Computed values

An In atom (bonded to 6 O; 3.13 Å from the defect) at an O vacancy holding two H (charge 0; as two H on metals; the missing O was bonded to 2 Ga and 1 Zn; nearest metals Ga at 1.7 Å, Ga at 1.9 Å, Zn at 2.0 Å, Zn at 3.8 Å and In at 3.9 Å) in InGaZnO₄ with an amorphous structure was studied in HSE06 on r²SCAN geometries (remark: such values missed their lab check, which had only other elements; a learned potential made the glass), where its ¹¹⁵In C_Q equals 127 MHz. Within rev-vdW-DF2, solid Cu(hfac)2 (molecular crystal, space group P-1, 1 formula unit per primitive cell) is found to have a ρ of 2.278 g/cm^3 and a lowest optical phonon frequency ω_opt(Γ) of 22 cm-1. Within r²SCAN-D4//ωB97X-D3(BJ), gaseous Si(OMe)(OEt) (name: ethoxo(methoxo)silicon) (remark: not checked against measurements; more diffuse functions might bind the anion more; the ion is at best metastable) is found to have an electron affinity E(optimized neutral) − E(optimized anion) of -0.02 eV and a vertical detachment energy of the anion of 0.31 eV. Within PBE0-D3(BJ)/SMD//B3LYP-D4, the aqueous cleavage of the Si-O bond of Si(OH)3-OB(OH)3⁻ (a cluster model of borosilicate glass) by water (helped by H3PO4) (3 additional explicit H₂O, etchant at 1 mol L⁻¹, associative reaction path) (remark: this method missed its lab check) is found to have a free energy of the pre-reaction complex with respect to the isolated reactants at 25 °C of -27.3 kJ/mol, a ΔG‡(TS1) vs. separated reactants (Si–O formation + H transfer, 25 °C) of 40.7 kJ/mol, a ΔG of the first intermediate (adduct) vs. separated reactants at 25 °C of 40.3 kJ/mol, a free energy of the second transition state (2 hydrogen transfers) with respect to the isolated reactants at 25 °C of 51.0 kJ/mol, a second-intermediate free energy referenced to the free reactants (adduct, 25 °C) of 35.5 kJ/mol and a ΔG(separated reactants → Si-O cleavage TS3) at 25 °C of 38.9 kJ/mol. An O atom (bonded to 1 In, 2 Ga and 1 Zn; to 1 In, 1 Ga and 1 Zn without the defect; 3.85 Å from the defect) at an O vacancy (charge +2; the missing O was bonded to 1 In and 2 Ga; nearest metals Ga at 2.2 Å, In at 2.6 Å, Ga at 3.0 Å, Zn at 3.4 Å and In at 3.5 Å) in amorphous In-Ga-Zn oxide (In:Ga:Zn = 1:3:2) was studied in HSE06 on r²SCAN geometries (remark: such values missed their lab check; a learned potential made the glass; includes a lasting rearrangement of the glass; the sign means little, as η is near 1), where its ¹⁷O quadrupolar coupling constant C_Q equals 2.29 MHz. The Ge(Si)-Hᵢ associate in c-silicon (μ_tot(q = 0) = 1 μB, μ_tot(q = -1) = 0 μB, q = 0 in a metastable atomic configuration) was studied in HSE06 + one-dimensional multiphonon theory (remark: one charge is never the lowest (negative U); other routes probably dominate; such values missed their lab check badly, and real capture can be far faster), where its σn (direct multiphonon, 300 K, q = 0) equals 3.8e-22 cm², its σn (direct multiphonon, 450 K, q = 0) equals 2.1e-20 cm², its nonradiative electron capture coefficient at 300 K, direct multiphonon emission, for a center initially in charge state 0 equals 7.9e-15 cm³/s and its local Arrhenius activation energy of the electron-capture cross-section σn at about 300 K, trap charge 0 before capture equals 0.26 eV. Au on Si's site in 4H-SiC (P63mc) (on the 2b site with 4 C neighbours at a mean 1.89 Å, with the pure elements as reservoirs) was studied in DFT-HSE06 (remark: not checked against measurements), where its defect formation energy at mid-gap equals 6.83 eV, its most stable charge state with the Fermi level at midgap equals -1 e, its ΔEf(q = +2) with the Fermi energy at the VBM equals 6.34 eV, its ΔEf(q = +1) with the Fermi energy at the VBM equals 6.37 eV, its ΔEf(q = 0) with the Fermi energy at the VBM equals 6.87 eV and its ΔEf(q = -1) with the Fermi energy at the VBM equals 8.40 eV. Within PBE0-D3(BJ) on r²SCAN+rVV10 geometries, the reaction P-O + H2 → P-H + H-O of one molecule with one P-O bond in borophosphosilicate glass with a 3:2:14 molar ratio of boron to phosphorus to silicon (model composition Si₂₈B₆P₄O₇₅) (at a single typical bond 1.57 Å long, where the attacked phosphorus has 4 P–O bonds and the leaving oxygen has 1 O–P and 1 O–Si bonds 128° apart) (remark: barely checked against measurements; the glass is a bond-switching model; probably about 0.2 eV too low, to judge by coupled cluster on molecules; the highest of 2 saddles; the H passes by way of another atom; a higher saddle may lie on the way) is found to have a transition state energy ETS (referenced to the free gas and pristine glass) of 2.12 eV and a reaction barrier measured from the molecule's most stable state beside the bond of 2.23 eV. Within PBEsol ΔSCF on r²SCAN+rVV10 geometries, an N atom (in C2H6N; bonded to 2 C, and to Hf of the surface) of reacted SiMe2(NMe2)2 (split into C4H12NSi (on Hf and O) and C2H6N (on Hf)) on bare monoclinic HfO2(-111) (coverage 0.76 per nm²) (remark: its lab check passed, but had no case like this; other products may be lower) is found to have a BE(N 1s) relative to E_vac of the surface prior to adsorption (single-line experimental calibration) of 402.57 eV. Within LAK ΔSCF on r²SCAN geometries, an O atom (neighbours Zn at 1.90 Å (which has 4 O), Zn at 1.91 Å (4 O), Zn at 1.93 Å (4 O); 2.64 Å from the defect) at interstitial H (charge -1; as H on metal; nearest metals Zn at 1.6 Å, Zn at 1.7 Å, Zn at 2.2 Å, Zn at 2.8 Å and Zn at 3.2 Å) in amorphous Ga-Zn oxide (Ga:Zn = 1:5) (remark: not checked against measurements; a learned potential made the glass; usually not the lowest form at this charge; includes a lasting rearrangement of the glass; without the cell's charged background, about 0.2 eV higher per unit of positive charge) is found to have a core-electron binding energy shift ΔCEBE of O 1s from the O mean in the defect-free film of -0.90 eV. CCHCHCHCHC on the (111) surface of iridium precovered with 5.8 oxygen atoms per nm² (cell cross-section 1.03 nm^2) was studied in rev-vdW-DF2, where its d(C_ads–Ir_surf), shortest equals 2.01 Å and its longest intra-adsorbate C-C bond length equals 1.42 Å. the reaction 1/2 [RhCl(PF3)2]2(g) → Rh(s) + 2 PF3(g) + Cl(g) was studied in optB88-vdW//rev-vdW-DF2 (remark: this method missed its lab check, putting depositions too far uphill), where its ΔE_rxn (electronic) equals 3.33 eV, its Gibbs free energy change at 200 °C for gaseous reactants and products each at 1 bar equals 1.44 eV, its Gibbs free energy change at 300 °C for gaseous reactants and products each at 1 bar equals 1.08 eV and its Gibbs free energy change at 400 °C for gaseous reactants and products each at 1 bar equals 0.73 eV.